Calculated properties

With PET-OMat-S (machine-learned potential), we obtain for a neutral Ba vacancy (18-fold site) in Ba3Ag8Ga3 in P-1 (28-atom cell, from the pure elements) a formation energy of 1.9 eV.
Calculations on the point defect v$_{\mathrm{Mo}}^{0}$ (site 2 of 2) in VMo$_2$NbS$_8$ in #8 (24-atom cell, from the pure elements) with DFT-PBEsol (remark: doubtful: it includes the strain energy of another functional's geometry) yield a formation energy of 5.2 eV.
With DFT-PBEsol, we obtain for the point defect V$_{\mathrm{Ga}}^{0}$ (site 2 of 2) in InGa$_6$AlN$_8$ in #115 (32-atom cell, from the pure elements) a formation energy of 7.4 eV.
Calculations on the point defect W$_{\mathrm{Hf}}^{0}$ (site 1 of 2) in Hf$_2$WIrO$_8$ in #35 (24-atom cell, from the pure elements) with AM05 (remark: doubtful: it includes the strain energy of another functional's geometry) yield a formation energy of 5.7 eV.